[DFT (PBE)] hexagonal Mn₂PCl (#187), fixed Mn₂AsCl cell: average nearest-neighbor distance = 2.602 Å, average of the 6 shortest interatomic distances from the P site = 2.506 Å
[DFT (PBE)] tetragonal Fe-Co-Pd compound FeCo₂Pd (#123): average DOS within approximately ±0.2 eV of the Fermi level = 0.888 states/eV per atom, ⟨vF⟩ = 3.526 10⁵ m/s, spin polarization near the Fermi level = -65.16 %, largest atomic spin magnetic moment = 2.806 Bohr magnetons
[DFT (PBEsol)] trigonal InGaAlP₃ (indium gallium aluminum phosphide) (#156): volume = 21.9 A^3/atom
[DFT (r2SCAN)] monoclinic Mg₂Cd₂ZnHgTe₆ (#5), +0.5% equibiaxial strain in (100): calculated band gap = 1.33 eV
[mBJ] orthorhombic Al₂B₂N₃As (#25), at 6 GPa: hole effective mass (harmonic mean over directions) = 0.691 m_0
[DFT (PBEsol)] monoclinic Ga-Sn compound GaSn₁₁ (#8), -2.4% equibiaxial strain in (001): average DOS within approximately ±0.4 eV of the Fermi level = 0.464 states/eV per atom, mean in-plane stress σ∥ (positive = tensile) = -2.075 GPa
[DFT (r2SCAN)] monoclinic Ge₃Si₃N₈ (#6), -1.5% equibiaxial strain in (001): lattice parameter a = 7.692 Å, b = 2.948 Å, unit cell dimension c = 7.872 Å, mass density = 4.411 g/cc, average nearest-neighbor distance = 1.757 Å, shortest center-to-vertex distance in the Si coordination polyhedron = 1.728 Å
[DFT (PBE)] GeSi2N4 (Pm), -3% uniaxial strain along [001], other dimensions held: average nearest-neighbor distance = 1.746 Å, shortest center-to-vertex distance in the Si coordination polyhedron = 1.708 Å, d_max from Si to its first coordination shell = 1.777 Å
[GFN1-xTB (tight binding)] hexagonal TiMoS₄ (titanium molybdenum sulfide) (#187), under uniaxial strain of -1.5% in the [1-100] direction (remark: doubtful: it relaxed to a cell whose proportions differ from the given one's by over 8%): energy difference ΔE with respect to the unstrained lattice = 1.473 meV per atom, uniaxial stress (+ tensile, − compressive) = -1.866 GPa
[PET-OMat-S (machine-learned potential)] Pb3Ge5 (P3m1) (remark: doubtful: it relaxed to a cell whose proportions differ from the given one's by over 8%): Voigt–Reuss–Hill shear modulus = 12.63 GPa, isotropic Young's modulus in the Voigt–Reuss–Hill (VRH) scheme = 34.29 GPa, C11 = 51.91 GPa, C12 = 24.60 GPa, C13 = 38.35 GPa, C33 = 73.22 GPa
[revTPSS] trigonal Si₂CGe (#156), at 4 GPa: calculated band gap = 0.00 eV
[DFT (PBEsol)] tetragonal Fe-Co-Pt compound FeCo₆Pt (#123), +0.75% equibiaxial strain in (110): relative change in the (110) interplanar spacing = -0.537 %